Calculated properties

1. Al4Ca (I4/mmm), jump of one host Al atom into a neighboring Al vacancy, 2.65 Å jump with fractional vector 0, 0.5, 0.14, from the 4d Al site to the 4e Al site: RPBE + a wind-force scattering model (remark: the same calculation in r2SCAN missed its lab check; the scattering model may not suit this case) electron-wind coefficient K, the wind's effective charge times the resistivity (negative if pushed along the electron flow) (current along the jump) -92 μΩ cm
2. AuAl (P2$_{1}$/m, monoclinic), vacancy-mediated Au self-diffusion jump, 3.43 Å jump with fractional vector 0, -1, 0, from the 2e Au site whose nearest neighbor is Al at 2.61 Å to an equivalent one, cell with β = 92°: LAK + a wind-force scattering model (remark: the same calculation in r2SCAN missed its lab check; may depend on the cell's size) electron-wind coefficient K, the wind's effective charge times the resistivity (negative if pushed along the electron flow) (current along the jump) -138 μΩ cm